DFT results

indium gallium aluminum antimonide (InGaAlSb3) in P3m1, trigonal; PET-OMat-S (machine-learned potential); elastic stiffness constant C44 20.54 GPa; isotropic Poisson ratio (VRH) 0.271; empirically predicted hardness H_V 3.426 GPa
Mg-Ag-Zn compound MgAg2Zn in P4/mmm, tetragonal; PET-OMat-S (machine-learned potential); elastic stiffness constant C44 48.05 GPa; isotropic Poisson ratio (VRH) 0.369; polycrystalline P-wave velocity 3.648 km/s; S-wave velocity of the polycrystalline material 1.664 km/s; θ_D from the mean sound velocity 215.9 K
Zr-Ag-Al compound Zr2AgAl in I4/mmm, tetragonal; MACE-MPA-0 (machine-learned potential); elastic stiffness constant C44 73.91 GPa; isotropic Poisson ratio (VRH) 0.318; polycrystalline P-wave velocity 4.998 km/s; S-wave velocity of the polycrystalline material 2.583 km/s; θ_D from the mean sound velocity 320.3 K
Ba-Pd-Zn compound BaPdZn2 in R3m, rhombohedral; MACE-MPA-0 (machine-learned potential); elastic stiffness constant C44 9.47 GPa; isotropic Poisson ratio (VRH) 0.322; polycrystalline P-wave velocity 3.151 km/s; S-wave velocity of the polycrystalline material 1.615 km/s; θ_D from the mean sound velocity 183.7 K
barium gold indium germanide (BaAuIn2Ge) in I4mm, tetragonal; PET-OMAD-S (machine-learned potential); elastic stiffness constant C44 32.66 GPa; isotropic Poisson ratio (VRH) 0.286; polycrystalline P-wave velocity 3.266 km/s; S-wave velocity of the polycrystalline material 1.787 km/s; θ_D from the mean sound velocity 202.6 K
Mn-Au-Al compound Mn2Au3Al in P4mm, tetragonal; MACE-MPA-0 (machine-learned potential); elastic stiffness constant C44 42.81 GPa; isotropic Poisson ratio (VRH) 0.382
V-W-Mo compound VW8Mo4 in R-3m, rhombohedral; PET-OMat-S (machine-learned potential); elastic stiffness constant C44 134.0 GPa; isotropic Poisson ratio (VRH) 0.302; polycrystalline P-wave velocity 5.359 km/s; S-wave velocity of the polycrystalline material 2.855 km/s; θ_D from the mean sound velocity 378.2 K
La2CuZnSi2 in P-6m2; SevenNet-l3i5 (machine-learned potential); elastic stiffness constant C44 31.91 GPa; isotropic Poisson ratio (VRH) 0.318; polycrystalline P-wave velocity 4.480 km/s; S-wave velocity of the polycrystalline material 2.314 km/s; θ_D from the mean sound velocity 274.6 K
In2Ga4P3Sb3 in P3m1, trigonal; MACE-MPA-0+D3(BJ) (machine-learned potential); elastic stiffness constant C44 21.80 GPa; isotropic Poisson ratio (VRH) 0.320; empirically predicted hardness H_V 3.590 GPa
Mg-La-Ga-Al compound MgLaGa2Al in I-4m2, tetragonal; MACE-MPA-0 (machine-learned potential); elastic stiffness constant C44 48.17 GPa; isotropic Poisson ratio (VRH) 0.237; polycrystalline P-wave velocity 4.968 km/s; S-wave velocity of the polycrystalline material 2.915 km/s; θ_D from the mean sound velocity 345.5 K
Cs-Rb-Au-Bi compound Cs3Rb2AuBi2 in R-3m, rhombohedral; HSE06 hybrid DFT; elastic stiffness constant C44 3.26 GPa; isotropic Poisson ratio (VRH) 0.302; polycrystalline P-wave velocity 1.963 km/s; S-wave velocity of the polycrystalline material 1.045 km/s; θ_D from the mean sound velocity 96.87 K
Cs2NbSeCl5 in I4mm, tetragonal; PET-OMAD-S+D3(BJ) (machine-learned potential); elastic stiffness constant C44 12.11 GPa; isotropic Poisson ratio (VRH) 0.282; polycrystalline P-wave velocity 2.729 km/s; S-wave velocity of the polycrystalline material 1.504 km/s; θ_D from the mean sound velocity 165.0 K
Ta-W-Mo compound Ta3W4Mo2 in P-3m1, trigonal; MACE-MPA-0 (machine-learned potential); elastic stiffness constant C44 128.6 GPa; isotropic Poisson ratio (VRH) 0.342; polycrystalline P-wave velocity 5.352 km/s; S-wave velocity of the polycrystalline material 2.622 km/s; θ_D from the mean sound velocity 343.5 K
Cs2KInBr4 in I4/mmm; PET-OMAD-S (machine-learned potential); elastic stiffness constant C44 2.81 GPa; highest Γ-point phonon frequency of the simulation cell 103.9 cm-1; isotropic Poisson ratio (VRH) 0.323; polycrystalline P-wave velocity 2.441 km/s; S-wave velocity of the polycrystalline material 1.247 km/s; θ_D from the mean sound velocity 120.6 K
Gd-Rh-In compound Gd4RhIn in F-43m, cubic; r2SCAN meta-GGA; elastic stiffness constant C44 25.82 GPa; maximum site-projected spin moment 7.527 μB; isotropic Poisson ratio (VRH) 0.309
Pb5SnS4Se2 in P-3m1, trigonal; PET-OMat-S (machine-learned potential); elastic stiffness constant C44 39.96 GPa; isotropic Poisson ratio (VRH) 0.279; polycrystalline P-wave velocity 3.378 km/s; S-wave velocity of the polycrystalline material 1.870 km/s; θ_D from the mean sound velocity 205.1 K
scandium aluminum nitride (Sc6AlN7) in R-3m, rhombohedral; PET-OMat-S (machine-learned potential); elastic stiffness constant C44 134.8 GPa; isotropic Poisson ratio (VRH) 0.211
cobalt indium oxide (Co4InO8) in F-43m, cubic; DFT (PBEsol); elastic stiffness constant C44 67.54 GPa; maximum site-projected spin moment 0.200 μB; isotropic Poisson ratio (VRH) 0.366; polycrystalline P-wave velocity 6.192 km/s; S-wave velocity of the polycrystalline material 2.846 km/s; θ_D from the mean sound velocity 437.7 K
Sc-Zn-Al compound Sc4Zn3Al in R-3m, rhombohedral; PET-OMAD-S (machine-learned potential); elastic stiffness constant C44 37.20 GPa; isotropic Poisson ratio (VRH) 0.262; polycrystalline P-wave velocity 5.355 km/s; S-wave velocity of the polycrystalline material 3.042 km/s; θ_D from the mean sound velocity 382.6 K
Ta-Mo-Fe compound TaMoFe4 in P-3m1, trigonal; PET-OMat-S (machine-learned potential); elastic stiffness constant C44 77.34 GPa; isotropic Poisson ratio (VRH) 0.270; polycrystalline P-wave velocity 4.938 km/s; S-wave velocity of the polycrystalline material 2.772 km/s; θ_D from the mean sound velocity 395.0 K
iridium nickel silicide (IrNiSi4) in R-3m, rhombohedral; SevenNet-l3i5 (machine-learned potential); elastic stiffness constant C44 14.37 GPa; isotropic Poisson ratio (VRH) 0.449; polycrystalline P-wave velocity 4.821 km/s; S-wave velocity of the polycrystalline material 1.461 km/s; θ_D from the mean sound velocity 202.8 K
CaMg3Cu3 in P63/m; SevenNet-0 (machine-learned potential); elastic stiffness constant C44 22.26 GPa; isotropic Poisson ratio (VRH) 0.322; polycrystalline P-wave velocity 3.741 km/s; S-wave velocity of the polycrystalline material 1.917 km/s; θ_D from the mean sound velocity 237.8 K
Sr-Rh-In-Sn compound Sr3RhIn3Sn2 in P-62m, hexagonal; SevenNet-l3i5 (machine-learned potential); elastic stiffness constant C44 19.76 GPa; isotropic Poisson ratio (VRH) 0.351; polycrystalline P-wave velocity 2.908 km/s; S-wave velocity of the polycrystalline material 1.393 km/s; θ_D from the mean sound velocity 152.9 K
lanthanum zinc germanide (LaZn3Ge) in Fmm2, orthorhombic; MACE-MPA-0 (machine-learned potential); elastic stiffness constant C44 50.44 GPa; isotropic Poisson ratio (VRH) 0.274; polycrystalline P-wave velocity 4.330 km/s; S-wave velocity of the polycrystalline material 2.417 km/s; θ_D from the mean sound velocity 295.6 K